First-principles data

## K2Mg2Be3F12 in P213
r²SCAN results
mass density: 2.66 g/cm3
energy relative to the most stable decomposition products: 1 meV atom⁻¹
atomisation energy per atom: 4.97 eV/atom

## Nd2O2(CN2) in P63/mmc
r²SCAN results
remark: 4f moments left out
net magnetic moment μ: 0.0 μB/atom

## WSe$_{2}$–WS$_{2}$ alloy (20% WS$_{2}$) doped with Ta to 10^20.61 cm⁻³ and grown at 900 °C at anion share 0.8
VASP (PBEsol with hybrid band edges) results
log₁₀ of the free-hole density n$_{h}$ in cm⁻³: 20.61
acceptor ionisation energy: 0.167 eV
supersaturation in energy terms: 0.0842 eV

## K4P2O7 in C2/c
r²SCAN results
mass density: 2.49 g/cm3
energy relative to the most stable decomposition products: -13 meV atom⁻¹
atomisation energy per atom: 4.76 eV/atom
experiment: K4P2O7 (phase not stated): density = 2.33 g/cm³

## Ruddlesden–Popper Cs2SnI2Cl2 in I4/mmm
DD-r2SCANH with spin-orbit coupling results
offset of the lowest direct gap above the band gap computed with DD-r²SCANH: 0.00 eV

## Ca$_{2}$IrIn in Fm$\bar{3}$m, No. 225
PBE results
mean atomic volume: 23 Å3/atom

## RePd in P$\bar{6}$m2, No. 187
r2SCAN+rVV10 results
mean atomic volume: 14 Å3/atom

## indium(I) chloride(111) surface in Cmcm, No. 63
r2SCAN+rVV10 results
specific surface energy: 0.2 J/m²

## TlCuRh2Se4 in R3m
r2SCAN+rVV10 results
mass density: 7.95 g/cm3
atomisation energy per atom: 4.03 eV/atom
D(E$_{F}$): 0.307 per eV per atom

## Cr³⁺ in Cs$_{2}$NaGaF$_{6}$
embedded-cluster CASCI(3,5) on r2SCAN orbitals results
²E energy: 1.958 eV
⁴T_2 Stokes shift: 0.357 eV
emission photon energy: 1.355 eV

## Ru$_{2}$B$_{3}$ in P6$_{3}$/mmc, No. 194
r²SCAN results
formation enthalpy: -0.4 eV/atom

## LaThPbSb in Pmm2
PBEsol results
mean atomic volume: 33 Å3/atom

## thiogallate-type cadmium aluminum selenide
r²SCAN results
mass density: 4.39 g/cm3
energy relative to the most stable decomposition products: -24 meV atom⁻¹
atomisation energy per atom: 3.60 eV/atom
experiment: density = 4.5 g/cm³ (tetragonal, chalcopyrite type, experimental)

## Pd$_{5}$GaP in P4/mmm, No. 123
r²SCAN results
formation enthalpy: -0.6 eV/atom

## B2 ZrIr
r²SCAN results
net magnetic moment μ: 0.0 μB/atom

## LiPt$_{7}$(111) surface in Fm$\bar{3}$m, No. 225
PBE results
specific surface energy: 1.5 J/m²